Simulation summary

Task: estimate the r²SCAN result for Pt<sub>2</sub>GaSn (P2<sub>1</sub>/m).
Answer: states at Fermi level with spin-orbit coupling 0.31 per eV per atom